Simulation summary

## otavite (CdCO3) (R-3c)
HSE06 results
calculated direct band gap: 5.63 eV

## thallium oxychloride (TlOCl) (Pmmn)
HSE06 results
calculated direct band gap: 2.00 eV

## Al2 Te5 (C2/m)
HSE06 results
calculated direct band gap: 1.85 eV

## RbSrBi (Pnma)
HSE06 results
calculated direct band gap: 1.20 eV

## Br1 Cl6 I1 Th2 (C2)
HSE06 results
calculated direct band gap: 4.09 eV

## Ba2VO3F3 (Cm)
HSE06 results
calculated direct band gap: 4.76 eV

## Be2 Mg1 P2 (P3̄m1)
r²SCANh results
calculated direct band gap: 3.63 eV
volumetric mass density: 2.43 g cm⁻³

## As2 Cs2 F10 O1 (P2₁/m)
HSE06 results
calculated direct band gap: 6.86 eV
volumetric mass density: 3.66 g cm⁻³
energy above the convex hull of competing phases: 5 meV/atom

## K1 Sb1 Sr1 (Pnma)
r²SCANh results
calculated direct band gap: 2.33 eV
volumetric mass density: 3.44 g cm⁻³
energy above the convex hull of competing phases: -45 meV/atom

## wurtz-stannite Ag₂HgGeS₄
HSE06 results
calculated direct band gap: 1.35 eV

## Br1 Fe1 I1 (Cm)
r²SCAN+U results
calculated direct band gap: 2.04 eV

## titanium dioxide(H)
r²SCANh results
calculated direct band gap: 3.97 eV
volumetric mass density: 3.48 g cm⁻³
energy above the convex hull of competing phases: 68 meV/atom
observed: density = 3.46 g/cm³ (hollandite TiO2(H)); TiO2 (anatase, I41/amd): smallest direct gap = 3.5 eV

## half-Heusler TbNiSb
HSE06 results
remark: 4f levels left out
calculated direct band gap: 1.55 eV

## NaTiMnH6 (F-43m)
PBE results
calculated direct band gap: 1.32 eV

## Cd2 K11 Sb5 (P1̄)
HSE06 results
calculated direct band gap: 1.23 eV

## Ca1 Cl4 Pd1 (P4̄2₁m)
r²SCAN+rVV10 results
calculated direct band gap: 0.71 eV

## 9R-cesium nickel fluoride
r2SCAN results
calculated direct band gap: 3.20 eV

## CaFe2O4 (R3m)
r2SCAN results
calculated direct band gap: 1.46 eV
observed: CaFe2O4 (orthorhombic, Pnma): band gap = 1.9 eV

## Br2 In1 Tl1 (R3̄m)
HSE06 results
calculated direct band gap: 2.09 eV

## Hf1 I6 K2 (I4/m)
HSE06 results
calculated direct band gap: 3.10 eV

## lithium metasilicate (Li₂SiO₃) (C2/m)
HSE06 results
calculated direct band gap: 9.20 eV

## Sr4H2O3 (P-3m1), no spin
PBE results
calculated direct band gap: 3.14 eV

## SrSiO3 (Pna21)
r2SCAN results
calculated direct band gap: 5.56 eV

## Br9 Ga3 I2 Te4 (P1)
r²SCAN+rVV10 results
calculated direct band gap: 0.91 eV